Calculated properties

crystal  space group  theory  bulk modulus [GPa]  measured
KAl3(SO4)2(OH)6  R-3m  revTPSS, Reuss's bound, as under hydrostatic pressure  45  -
lutetium  P6_3/mmc, No. 194  PBE+D3  50  bulk modulus 47.6 GPa (hcp, 300 K)